Computed values

* InAlS2 [C2/c]: r2SCAN, averaged at 300 K ⟨m<sub>h</sub>*⟩ 0.50 mₑ
* rhombohedral Ba<sub>7</sub>HfSn<sub>6</sub>O<sub>21</sub> [R-3]: a calculation of effective masses (r2SCAN on HSE06's structure, without spin-orbit coupling) ⟨m<sub>h</sub>*⟩ 2.03 mₑ, electron density-of-states effective mass 0.27 mₑ, lightest principal electron mass 0.27 mₑ, maximum directional electron effective mass 0.27 mₑ, vertical energy gap from the conduction band edge to the next band up 3.06 eV, valence-band DOS effective mass 6.50 mₑ